First-principles data

Crystal & Case & Theory & Remark & Result \\
\hline
amorphous InGaZnO_x (In/Ga/Zn molar ratio 3/1/2) & In atom (bonded to 5 O and 1 H; to 5 O without the defect; 2.10 Å from the defect) at interstitial H (charge -1; as H on metal; nearest metals Zn at 1.6 Å, In at 2.1 Å, Zn at 2.6 Å, Zn at 2.7 Å and Zn at 3.1 Å) & HSE06 on r2SCAN geometries & such values missed their lab check, which had only other elements; a learned potential made the glass; usually not the lowest form at this charge & ¹¹⁵In C_Q -121 MHz \\
amorphous InGaZnO_x (In/Ga/Zn molar ratio 2/1/3) & In atom (bonded to 5 O; 3.08 Å from the defect) (the higher in coupling of 2 such) at an O vacancy holding one H (charge -1; as H on metal; the missing O was bonded to 1 In, 2 Ga and 1 Zn; nearest metals Ga at 1.3 Å, In at 1.7 Å, Zn at 2.7 Å, Ga at 3.1 Å and Zn at 3.3 Å) & HSE06 on r2SCAN geometries & such values missed their lab check, which had only other elements; a learned potential made the glass; metals trap two of the electrons, and in HSE06 such forms are almost never as stable as charge +1 & ¹¹⁵In C_Q 199 MHz \\
amorphous InGaZnO_x (In/Ga/Zn molar ratio 2/1/1) & In atom (bonded to 6 O at 2.10 to 2.21 Å), pristine, quenched model 7 & HSE06 on r2SCAN geometries & such values missed their lab check, which had only other elements; a learned potential made the glass & ¹¹⁵In C_Q 106 MHz \\
amorphous InZnO_x (In/Zn = 1/3) & In atom (bonded to 6 O; 3.30 Å from the defect) at an O vacancy holding two H (charge 0; as two H on metals; the missing O was bonded to 2 In and 2 Zn; nearest metals Zn at 1.9 Å, Zn at 2.3 Å, In at 2.4 Å, In at 2.6 Å and Zn at 2.7 Å) & LAK on r2SCAN geometries & such values missed their lab check, which had only other elements; a learned potential made the glass; includes a lasting rearrangement of the glass; the sign means little, as η is near 1 & ¹¹⁵In C_Q -121 MHz \\
amorphous InGaZnO_x (In/Ga/Zn molar ratio 1/3/2) & In atom (bonded to 6 O at 2.10 to 2.47 Å), pristine, quenched model 1 & r2SCAN meta-GGA & such values missed their lab check, which had only other elements; a learned potential made the glass; the sign means little, as η is near 1 & ¹¹⁵In C_Q 199 MHz; η_Q 0.93 \\
amorphous InGaZnO_x (In/Ga/Zn molar ratio 3/1/1) & In atom (bonded to 5 O; 2.76 Å from the defect) at interstitial H (charge +1; as a hydroxyl; nearest metals In at 2.5 Å, Zn at 2.6 Å, In at 2.8 Å, In at 2.8 Å and Zn at 2.8 Å) & LAK on r2SCAN geometries & such values missed their lab check, which had only other elements; a learned potential made the glass; includes a lasting rearrangement of the glass; the sign means little, as η is near 1 & ¹¹⁵In C_Q -189 MHz \\
amorphous InGaO_x (In/Ga = 1/1) & In atom (bonded to 6 O; 3.68 Å from the defect) at an O vacancy (charge 0; the missing O was bonded to 2 In and 1 Ga; nearest metals Ga at 1.7 Å, In at 1.9 Å, In at 2.0 Å, Ga at 3.7 Å and In at 3.7 Å) & HSE06 on r2SCAN geometries & such values missed their lab check, which had only other elements; a learned potential made the glass; the structure isn't a minimum in HSE06; the sign means little, as η is near 1 & ¹¹⁵In C_Q 161 MHz \\
amorphous InGaO_x (In/Ga = 3/1) & In atom (neighbours O at 2.07, 2.07, 2.12, 2.18 and 2.34 Å; nearest metal In at 3.08 Å; 3.35 Å from the defect) at interstitial H (charge +1; as a hydroxyl; nearest metals Ga at 2.3 Å, In at 2.6 Å, In at 2.8 Å, In at 3.0 Å and In at 3.0 Å) & LAK on r2SCAN geometries & such values missed their lab check, which had only other elements; a learned potential made the glass & ¹¹⁵In C_Q -176 MHz; η_Q 0.53 \\
a-In2O3 & In atom (with a share of the trapped electrons; neighbours O at 2.07, 2.12, 2.17 and 2.50 Å; nearest metal In at 2.89 Å; 1.9 Å from the defect) at an O vacancy holding one H (charge -1; as H on metal; the missing O was bonded to 3 In; nearest metals In at 1.4 Å, In at 1.9 Å, In at 2.3 Å, In at 3.1 Å and In at 3.8 Å) & HSE06 on r2SCAN geometries & such values missed their lab check, which had only other elements; a learned potential made the glass; metals trap two of the electrons, and in HSE06 such forms are almost never as stable as charge +1; the sign means little, as η is near 1 & ¹¹⁵In C_Q -168 MHz; η_Q 0.94 \\
amorphous InGaZnO_x (In/Ga/Zn molar ratio 4/1/1) & In atom (bonded to 5 O; to 6 O without the defect; 2.28 Å from the defect) at an O vacancy holding one H (charge +1; as H on metal; the missing O was bonded to 1 In and 2 Ga; nearest metals Ga at 1.8 Å, In at 2.3 Å, Ga at 2.7 Å, In at 3.6 Å and In at 3.6 Å) & r2SCAN meta-GGA & such values missed their lab check, which had only other elements; a learned potential made the glass & ¹¹⁵In C_Q 354 MHz; η_Q 0.09 \\
amorphous InGaZnO4 (cooled at 270 K/ps) & In atom (bonded to 6 O; to 5 O without the defect; 3.50 Å from the defect) at an O vacancy holding two H (charge +2; as one H on metal and a hydroxyl; the missing O was bonded to 2 Ga and 1 Zn; nearest metals Ga at 1.8 Å, Zn at 1.9 Å, Ga at 2.4 Å, In at 2.8 Å and Zn at 3.6 Å) & r2SCAN meta-GGA & such values missed their lab check, which had only other elements; a learned potential made the glass; includes a lasting rearrangement of the glass & ¹¹⁵In C_Q -278 MHz; η_Q 0.55 \\
amorphous InGaZnO_x (In/Ga/Zn molar ratio 4/2/3) & In atom (bonded to 5 O; 2.49 Å from the defect) at an O vacancy (charge 0; the missing O was bonded to 2 In and 2 Ga; nearest metals Ga at 1.5 Å, Ga at 1.9 Å, In at 2.4 Å, In at 2.5 Å and Zn at 3.5 Å) & HSE06 on r2SCAN geometries & such values missed their lab check, which had only other elements; a learned potential made the glass; it may ionize in a larger cell; the sign means little, as η is near 1 & ¹¹⁵In C_Q -104 MHz \\
amorphous InGaZnO_x (In/Ga/Zn molar ratio 1/1/4) & In atom (bonded to 6 O at 2.11 to 2.27 Å), pristine, quenched model 4 & r2SCAN with semicore states & such values missed their lab check, which had only other elements; a learned potential made the glass & ¹¹⁵In C_Q 121 MHz \\
amorphous InGaZnO_x (In/Ga/Zn molar ratio 5/1/3) & In atom (bonded to 5 O; 3.78 Å from the defect) at interstitial H (charge -1; as H on metal; nearest metals In at 1.9 Å, In at 2.1 Å, Ga at 2.2 Å, Zn at 3.0 Å and Zn at 3.1 Å) & LAK on r2SCAN geometries & such values missed their lab check, which had only other elements; a learned potential made the glass; usually not the lowest form at this charge & ¹¹⁵In C_Q 225 MHz \\
amorphous InGaZnO_x (In/Ga/Zn molar ratio 1/4/1) & In atom (bonded to 6 O; 2.67 Å from the defect) at interstitial H (charge +1; as a hydroxyl; nearest metals In at 2.5 Å, In at 2.7 Å, Ga at 3.0 Å, In at 3.2 Å and In at 3.3 Å) & HSE06 on r2SCAN geometries & such values missed their lab check, which had only other elements; a learned potential made the glass & ¹¹⁵In C_Q -167 MHz \\
amorphous InZnO_x (In/Zn = 5/1) & In atom (bonded to 4 O and 1 H; to 5 O without the defect; 1.97 Å from the defect) at an O vacancy holding two H (charge +2; as one H on metal and a hydroxyl; the missing O was bonded to 3 In; nearest metals In at 2.1 Å, In at 2.1 Å, In at 2.3 Å, In at 3.4 Å and In at 3.6 Å) & LAK on r2SCAN geometries & such values missed their lab check, which had only other elements; a learned potential made the glass; includes a lasting rearrangement of the glass & ¹¹⁵In C_Q 149 MHz \\